Computed values

formula	space group	method	result
Rb2CaThTe4	P2/m	r2SCAN+rVV10	effective electron mass in the b direction 0.43 m₀; effective mass of electrons in the [101] direction 0.68 m₀; effective electron mass at 5° to the [10−1] direction 5.5 m₀
Ga3AsTe3	Pmn2_1	HSE	computed band gap Eg 0.73 eV